DFT results

Ga vacancy with added 3 H near the interface of amorphous Al2O3 on β-Ga2O3(-201), 2.3 Å into the β-Ga2O3 from interface 1 | r²SCAN (remark: one site in one model; not checked against measurements) | binding energy (positive if bound) relative to 3 free H atoms (Fermi level at mid-gap of β-Ga2O3) 14.17 eV | binding energy (positive if bound) relative to 3 free H atoms (Fermi level at the CBM of β-Ga2O3) 9.64 eV
Si vacancy with added 3 H near the interface of Si3N4 on Si(001), 3.8 Å into the Si from interface 1 | HISS (remark: one site in one model; the defect moves or rebonds away from this site; includes a wider rearrangement of the stack; not checked against measurements) | binding energy relative to 3 free H atoms (positive if bound), Fermi level at the CBM of Si 8.76 eV